Within HSE06 ΔSCF, a Si atom (bonded to 1 O at 1.70 Å and 2 Si at 2.42 to 2.43 Å; 0.0 Å from the defect's centre; 0.1 Å into the Si from the Si/SiO2 interface at the channel's lower face) at a Si dangling bond (backed by two Si and one O) (charge -1; 0.1 Å into the Si from the Si/SiO2 interface at the channel's lower face) in a stack of HfO2/SiO2 gate stack on Si(001) (remark: atoms' shifts narrowly missed their lab check; one small model of the interface; the frozen core made Si's shifts 12% too large in test molecules) is found to have a core-level Si 2p binding-energy shift (relative to the same atom without the defect) of -1.63 eV.
A Si atom (bonded to 1 O at 1.68 Å and 3 Si at 2.33 to 2.44 Å; 0.8 Å into the Si0.5Ge0.5 from the interface) in a stack of SiO2/relaxed Si0.5Ge0.5(001) was studied in PBEsol ΔSCF on HSE06 geometries (remark: atoms' shifts narrowly missed their lab check; one small model of the interface; the alloy is an ordered stand-in; the frozen core made Si's shifts 12% too large in test molecules), where its core-level Si 2p binding-energy shift (relative to the mean line inside the Si0.5Ge0.5) equals 0.60 eV, its initial-state part of the Si 2p shift (relative to the mean line inside the Si0.5Ge0.5) equals 0.29 eV and its final-state (screening) part of the Si 2p shift (relative to the mean line inside the Si0.5Ge0.5) equals 0.31 eV.
Pt on Si's site next to S on Si's site in diamond cubic Si in Fd-3m (charge +2, atom: Si with 3 Si at 2.34 to 2.36 Å and 1 S at 2.35 Å, 2.4 Å from the defect) was studied in r²SCAN ΔSCF (remark: such values missed their lab check; one k-point can split like atoms by about 0.3 eV; the frozen core may make Si's shifts 10 to 20% too large), where its core-level Si 2p binding-energy shift (relative to the perfect crystal) equals 1.41 eV, its initial-state part of the Si 2p shift (relative to the perfect crystal) equals 1.44 eV and its final-state (screening) part of the Si 2p shift (relative to the perfect crystal) equals -0.03 eV.
Within PBEsol ΔSCF on HSE06 geometries, a Si atom (bonded to 4 O at 1.62 to 1.63 Å; 5.8 Å into the amorphous SiO2 from the interface) in a stack of SiO2 on Si(001) under 1.5% biaxial tension (remark: atoms' shifts narrowly missed their lab check; one small model of the interface; the frozen core made Si's shifts 12% too large in test molecules; includes this model's interface dipole) is found to have a core-level Si 2p binding-energy shift (relative to the mean line inside the Si) of 3.88 eV, an initial-state part of the Si 2p shift (relative to the mean line inside the Si) of 1.50 eV and a final-state (screening) part of the Si 2p shift (relative to the mean line inside the Si) of 2.38 eV.
Within PBEsol ΔSCF on r²SCAN geometries, the Si_In–O_i center in bixbyite indium oxide (charge +1, on the In site with 6 O at 2.13 to 2.23 Å, atom: Si with 5 O at 1.70 to 1.93 Å, part of the defect) (remark: such values missed their lab check; the frozen core may make Si's shifts 10 to 20% too large) is found to have a core-level Si 2p binding-energy shift (relative to Si on In's site at charge +1) of -0.16 eV.
A Si_i center in low quartz (silica) (charge +2, atom: Si with 4 O at 1.58 to 1.78 Å, part of the defect) was studied in PBEsol ΔSCF on r²SCAN geometries (remark: such values missed their lab check; the frozen core may make Si's shifts 10 to 20% too large), where its core-level Si 2p binding-energy shift (relative to the perfect crystal) equals 2.26 eV.
Within PBEsol ΔSCF on HSE06 geometries, a Si atom (bonded to 4 O at 1.61 to 1.63 Å; 3.7 Å into the amorphous SiO2 from the interface) in a stack of GaN(1-100) with an overlayer of SiO2 (remark: atoms' shifts narrowly missed their lab check; one small model of the interface; the frozen core made Si's shifts 12% too large in test molecules) is found to have a core-level Si 2p binding-energy shift (relative to the mean line inside the amorphous SiO2) of 0.16 eV, an initial-state part of the Si 2p shift (relative to the mean line inside the amorphous SiO2) of 0.28 eV and a final-state (screening) part of the Si 2p shift (relative to the mean line inside the amorphous SiO2) of -0.12 eV.
Within HSE06 ΔSCF on r²SCAN geometries, a Si_i center in 4H-silicon carbide in P6_3mc, hexagonal (4H polytype, charge 0, on the Si site with 4 C at 1.89 to 1.90 Å, atom: Si with 3 C at 1.78 to 1.97 Å and 4 Si at 2.15 to 2.40 Å, part of the defect) (remark: such values missed their lab check; the frozen core may make Si's shifts 10 to 20% too large) is found to have a core-level Si 2p binding-energy shift (relative to the mean over Si's sites in the perfect crystal) of -0.95 eV.
A Si atom (bonded to 1 Si at 2.33 Å and 3 Ge at 2.41 to 2.42 Å; 2.4 Å into the Si0.25Ge0.75 from the interface) in a stack of SiO2/relaxed Si0.25Ge0.75(001) was studied in r²SCAN ΔSCF on HSE06 geometries (remark: atoms' shifts narrowly missed their lab check; one small model of the interface; the alloy is an ordered stand-in; the frozen core made Si's shifts 12% too large in test molecules), where its core-level Si 2p binding-energy shift (relative to the mean line inside the Si0.25Ge0.75) equals -0.02 eV.
A Se_N center in beta-silicon nitride (charge +1, on the N site with 3 Si at 1.73 to 1.74 Å, atom: Si with 4 N at 1.68 to 2.13 Å and 1 Se at 2.31 Å, 2.3 Å from the defect) was studied in PBEsol ΔSCF on r²SCAN geometries (remark: such values missed their lab check; the frozen core may make Si's shifts 10 to 20% too large), where its core-level Si 2p binding-energy shift (relative to the perfect crystal) equals 0.77 eV.
The Si_Hf–Si_Hf center in HZO (HfZrO4) in Pc, monoclinic (polar orthorhombic phase, Hf and Zr in alternate (001) planes, charge 0, atom: Si with 5 O at 1.70 to 1.87 Å, part of the defect) was studied in PBEsol ΔSCF on r²SCAN geometries (remark: such values missed their lab check; the frozen core may make Si's shifts 10 to 20% too large), where its core-level Si 2p binding-energy shift (relative to Si on Hf's site at charge 0) equals -0.21 eV.
A Si atom (bonded to 3 N at 1.73 to 2.10 Å and 1 Ga at 2.52 Å; 2.5 Å from the defect's centre; 1.7 Å into the amorphous Si3N4 from the interface at the Ga face (0001) of GaN) at a Ga dangling bond (backed by three N) (charge -1; 0.5 Å into the GaN from the interface at the Ga face (0001) of GaN) in a stack of Si3N4/GaN structure with polar interfaces was studied in HSE06 ΔSCF (remark: atoms' shifts narrowly missed their lab check; one small model of the interface; the defect has rebonded away from its first site; the frozen core made Si's shifts 12% too large in test molecules), where its core-level Si 2p binding-energy shift (relative to the same atom without the defect) equals -1.47 eV.